Calculations on V on In's site in zinc-blende InP in F-43m (neutral, 2 unpaired electrons) with DFT-HSE06 yield an interatomic separation r(V-P) for the 4 P atoms closest to V of 2.43 angstrom and a longitudinal force constant ΦL(V–P) for the 4 P atoms nearest to V of 6.0 eV/Å².